Simulation summary

| Formula | Space group | Method | Result |
|---|---|---|---|
| As4HfPd4TiZr | Pm, #6 | r2SCAN | electrons per atom (filled shells, Pd 4d) 9.2; band centre from the Fermi level (filled shells, Pd 4d) -3.74 eV; electrons per atom (filled shells, As 4s) 1.6; band centre from the Fermi level (filled shells, As 4s) -12.00 eV; electrons per atom (filled shells, As 4p) 3.7; band centre from the Fermi level (filled shells, As 4p) -4.10 eV |
| TiNiSi-type CoMnSi | - | r2SCAN | electrons per atom (filled shells, Mn 3d) 5.7; band centre from the Fermi level (filled shells, Mn 3d) -2.98 eV; electrons per atom (filled shells, Co 3d) 8.0; band centre from the Fermi level (filled shells, Co 3d) -2.37 eV; electrons per atom (filled shells, Si 3p) 3.2; band centre from the Fermi level (filled shells, Si 3p) -4.45 eV |
| Ga3La2Pt4Ti | P-4m2, #115 | r2SCAN | electrons per atom (filled shells, La 5d) 2.1; band centre from the Fermi level (filled shells, La 5d) -2.55 eV; electrons per atom (filled shells, La 4f) 0.2; band centre from the Fermi level (filled shells, La 4f) -2.08 eV; electrons per atom (filled shells, Ti 3d) 2.8; band centre from the Fermi level (filled shells, Ti 3d) -1.91 eV |
| Ba3Bi2Pd4Sb2 | P-3m1, #164 | r²SCAN+rVV10 | electrons per atom (filled shells, Ba 5p) 6.0; band centre from the Fermi level (filled shells, Ba 5p) -13.52 eV; electrons per atom (filled shells, Pd 4d) 9.4; band centre from the Fermi level (filled shells, Pd 4d) -2.85 eV; electrons per atom (filled shells, Bi 6s) 1.8; band centre from the Fermi level (filled shells, Bi 6s) -11.31 eV |